Crystal, Space group, System, Theory, Remark, Isotropic ²⁷Al hyperfine coupling a [MHz], Axial ²⁷Al hyperfine coupling b (A∥ = a + 2b) [MHz]
AlN, -, "vacancy–O defect pair (V_{N}–O_{N}), charge -1, spin 1/2, about Cs symmetry, nucleus: Al with 4 N at 1.88 to 1.91 Å, 3.44 Å from the atom with the most spin, mean of 2 alike", DD-PBE0 on HSE06 geometries, the isotropic part lacks core polarization, 15.9, 1.12
alpha-Al2O3, "R-3c, rhombohedral", "In on the Al site (In_{Al}), charge -1, spin 1/2, about C3 symmetry, nucleus: Al with 6 O at 1.82 to 1.99 Å, 3.74 Å from the atom with the most spin, mean of 3 alike", HSE06, this charge is never the stable one; the isotropic part lacks core polarization, 5.76, 0.22